First-principles data

PET-OMat-S (machine-learned potential) run on NbW2SnSi5 [Cm, #8] finished: E_f = -0.2 eV atom⁻¹
SevenNet-0 (machine-learned potential) run on Zn2HfGeO6 [R3, #146] finished: E_f = -2.1 eV atom⁻¹
PBE run on TaW [R-3m, #166] finished: E_f = -0.1 eV atom⁻¹
PW91 run on Ge2Si3C3Sn2 [P3m1, #156] (remark: doubtful: it includes the strain energy of another functional's geometry) finished: E_f = 0.4 eV atom⁻¹
PBE run on CuIr2P2I2 [F-43m, #216] finished: E_f = -0.1 eV atom⁻¹
PBEsol run on CSiO4 [F-43m, #216] finished: E_f = -1.8 eV atom⁻¹
PBEsol+D3 run on ordered Mg0.5Cd0.5SnO3 [R3, #146] (remark: doubtful: it includes the strain energy of another functional's geometry) finished: E_f = -1.9 eV atom⁻¹
SevenNet-l3i5 (machine-learned potential) run on NbP [Fm-3m] finished: E_f = -0.7 eV atom⁻¹
PBEsol run on Ge3Sn3N8 [Pm] (remark: doubtful) finished: E_f = 0.1 eV atom⁻¹
PBE run on LiGe2C4 [Amm2] finished: E_f = 0.6 eV atom⁻¹
PBEsol run on CuPt-ordered GaAs0.5Sb0.5 [R3m, #160] finished: E_f = -0.2 eV atom⁻¹
PET-OMAD-S (machine-learned potential) run on In3Al4As3Sb4 [R3m, #160] finished: E_f = -0.2 eV atom⁻¹
PBE run on ordered W0.5Mo0.5O3 [Cmm2, #35], relaxed from Cmm2 form 1 finished: E_f = -2.1 eV atom⁻¹
LDA run on Sn4Ge3Si5 [Cm, #8] finished: E_f = 0.2 eV atom⁻¹
r2SCAN run on SiC5 [P3m1] finished: E_f = 0.4 eV atom⁻¹
PBE+U run on Cs2FeCoF6 [P-3m1, #164] finished: E_f = -2.7 eV atom⁻¹